Formula  Space group  Functional  Result
Mn₅Si₃O₁₂  I4₁/a, no. 88  r2SCAN+U  formation energy relative to the convex hull 40 meV atom⁻¹; crystallographic density D_x 4.41 g/cc
BeCdSn₂As₄  I4̄2m, no. 121  r2SCAN+rVV10  CBM effective mass 0.12 m₀